ordered Mo0.375W0.625 (#119) (in the Nb3W5 lattice) was studied in DFT-PBEsol, where its average DOS within approximately ±0.2 eV of the Fermi level equals 0.538 states/eV per atom.
Within AM05, InPdTi (#63) (in the HfPdIn lattice) is found to have an average DOS within approximately ±0.2 eV of the Fermi level of 0.946 states/eV per atom, a spin polarization near the Fermi level of -5.77 % and a highest spin magnetic moment among all atomic sites of 0.238 μB.
Within MS-PBEl, Cu (Fm-3m) (-1% uniaxial strain along [110]) is found to have an average DOS within approximately ±0.2 eV of the Fermi level of 0.295 states/eV per atom, a mean magnitude of the group velocity on the Fermi surface of 10.99 10⁵ m/s, a strain energy of 1.194 meV/atom and a uniaxial stress (tension positive) of -2.005 GPa.
Cu3Ir4 (#146) was studied in vdW-DF-cx, where its average DOS within approximately ±0.2 eV of the Fermi level equals 0.982 states/eV per atom.
W2Ge (P-3m1) was studied in HISS+SOC, where its average DOS within approximately ±0.2 eV of the Fermi level equals 0.410 states/eV per atom and its mean magnitude of the group velocity on the Fermi surface equals 7.139 10⁵ m/s.
Within DFT-HSE06, GaNi4Nb (#12) (-1% (010) biaxial strain) (remark: doubtful: it relaxed to a cell whose proportions differ from the given one's by over 8%) is found to have an average DOS within approximately ±0.2 eV of the Fermi level of 0.465 states/eV per atom, a strain energy of 1.071 meV/atom and a mean in-plane normal stress in the tension-positive convention of -1.134 GPa.
Within DFT-PBEsol, Nb4B2SnSe (#187) (in the Nb4B2SnS lattice) is found to have an average DOS within approximately ±0.2 eV of the Fermi level of 0.381 states/eV per atom.
Within DFT-HSE06, ZrAgGa2 (P4/mmm) (at 6 GPa) is found to have an average DOS within approximately ±0.2 eV of the Fermi level of 0.265 states/eV per atom and a mean magnitude of the group velocity on the Fermi surface of 8.045 10⁵ m/s.
SrCa3Cu (Pm-3m) was studied in LDA+SOC (remark: doubtful), where its average DOS within approximately ±0.2 eV of the Fermi level equals 1.177 states/eV per atom.
Within DFT (LDA), tantalum trialuminide (#123) is found to have an average DOS within approximately ±0.2 eV of the Fermi level of 0.391 states/eV per atom and a mean magnitude of the group velocity on the Fermi surface of 6.137 10⁵ m/s.
Ti2Au2C (R-3m) was studied in DFT-r2SCAN, where its average DOS within approximately ±0.2 eV of the Fermi level equals 0.420 states/eV per atom, its isotropically averaged Drude plasma energy equals 2.216 eV, its free-carrier plasma energy in the ab plane equals 2.075 eV, its intraband plasma frequency ω_p (E ∥ c) equals 2.474 eV, its orientationally averaged ρλ figure of merit equals 29.97 10⁻¹⁶ Ω m² and its product of resistivity and electron mean free path in the ab plane equals 32.02 10⁻¹⁶ Ω m².
Within DFT-HSE06, InCuPdHf (#216) (+4.5% (110) biaxial strain) is found to have an average DOS within approximately ±0.2 eV of the Fermi level of 0.310 states/eV per atom, a mean magnitude of the group velocity on the Fermi surface of 5.832 10⁵ m/s, a strain energy of 44.67 meV/atom and a mean in-plane normal stress in the tension-positive convention of 8.322 GPa.
L12 Pt3Zr (#221) was studied in WC+SOC, where its average DOS within approximately ±0.2 eV of the Fermi level equals 0.184 states/eV per atom and its mean magnitude of the group velocity on the Fermi surface equals 3.450 10⁵ m/s.
Within r2SCAN-L, NbCaB4 (#191) is found to have an average DOS within approximately ±0.2 eV of the Fermi level of 0.330 states/eV per atom.
Within HISS, AgRuLu2C (#123) is found to have an average DOS within approximately ±0.2 eV of the Fermi level of 0.337 states/eV per atom.
Within DFT-HSE06, Fe3GaAl2 (P4/mmm) (-2.4% biaxial strain in the (001) plane) is found to have an average DOS within approximately ±0.2 eV of the Fermi level of 0.300 states/eV per atom, a spin polarization near the Fermi level of -43.27 %, a highest spin magnetic moment among all atomic sites of 2.702 μB, a strain energy of 80.51 meV/atom and a mean in-plane normal stress in the tension-positive convention of -15.25 GPa.
Within DFT-HSE06, Cd3Ag (Cmmm) is found to have an average DOS within approximately ±0.2 eV of the Fermi level of 0.249 states/eV per atom and a mean magnitude of the group velocity on the Fermi surface of 12.28 10⁵ m/s.
ZnGePAs (#160) (at 4 gigapascals) was studied in optB86b-vdW, where its average DOS within approximately ±0.2 eV of the Fermi level equals 0.070 states/eV per atom.
Sc3As2S (#71) was studied in rSCAN (remark: doubtful: the average over energy may be far from the value at the Fermi level itself, and can even change the other way), where its average DOS within approximately ±0.2 eV of the Fermi level equals 0.293 states/eV per atom.
GaLi3 (#225) was studied in r2SCAN-L, where its average DOS within approximately ±0.2 eV of the Fermi level equals 0.395 states/eV per atom and its mean magnitude of the group velocity on the Fermi surface equals 8.081 10⁵ m/s.
Ni4Ti (#87) was studied in r2SCAN-L, where its average DOS within approximately ±0.2 eV of the Fermi level equals 1.300 states/eV per atom.
Within OFR2, NbVHf2N4 (#156) is found to have an average DOS within approximately ±0.2 eV of the Fermi level of 0.356 states/eV per atom.
Within DFT-r2SCAN, LiPt4Cd3 (#139) is found to have an average DOS within approximately ±0.2 eV of the Fermi level of 0.296 states/eV per atom.
2H-TaS2 (P63/mmc) (+1.5% biaxial strain in the (0001) plane) was studied in rSCAN, where its average DOS within approximately ±0.2 eV of the Fermi level equals 0.811 states/eV per atom.
vanadium aluminum carbide MAX phase (#194) ([1-100] axis strained uniaxially by +1.5%) was studied in DFT-PBEsol, where its average DOS within approximately ±0.2 eV of the Fermi level equals 0.557 states/eV per atom, its strain energy equals 2.613 meV/atom and its uniaxial stress (tension positive) equals 4.717 GPa.
Within r2SCAN-L, GaMoNbSc (#99) (-0.5% (110) biaxial strain) is found to have an average DOS within approximately ±0.2 eV of the Fermi level of 0.715 states/eV per atom, a mean magnitude of the group velocity on the Fermi surface of 3.084 10⁵ m/s, a strain energy of 0.869 meV/atom and a mean in-plane normal stress in the tension-positive convention of -1.093 GPa.
Within PBEsol+SOC, CrGeN2 (#194) is found to have an average DOS within approximately ±0.2 eV of the Fermi level of 0.344 states/eV per atom.
Within TM, SnCSi (#44) (+1.2% (001) biaxial strain) is found to have an average DOS within approximately ±0.2 eV of the Fermi level of 0.188 states/eV per atom.
Within DFT-PBEsol, D022 Pd3Ta is found to have an average DOS within approximately ±0.2 eV of the Fermi level of 0.354 states/eV per atom and a mean magnitude of the group velocity on the Fermi surface of 5.335 10⁵ m/s.
Ag3LiY2Ba2 (#107) ([001] axis strained uniaxially by -0.5%) was studied in HISS, where its average DOS within approximately ±0.2 eV of the Fermi level equals 0.760 states/eV per atom, its strain energy equals 0.079 meV/atom and its uniaxial stress (tension positive) equals -0.261 GPa.
Within GAM, ordered W0.25Mo0.75 (#65) is found to have an average DOS within approximately ±0.2 eV of the Fermi level of 0.542 states/eV per atom, a mean magnitude of the group velocity on the Fermi surface of 6.820 10⁵ m/s, an isotropically averaged Drude plasma energy of 7.385 eV and an orientationally averaged ρλ figure of merit of 7.487 10⁻¹⁶ Ω m².
SnCuAu2 (#123) was studied in DFT (LDA), where its average DOS within approximately ±0.2 eV of the Fermi level equals 0.305 states/eV per atom and its mean magnitude of the group velocity on the Fermi surface equals 10.32 10⁵ m/s.